DFT results

ZrNbSiN (R3m, #160) | MACE-MPA-0 (machine-learned potential) | bulk modulus K: 123 GPa
Ce2RuFeSi2 (P-4m2) | PET-OMat-S (machine-learned potential) | bulk modulus K: 77 GPa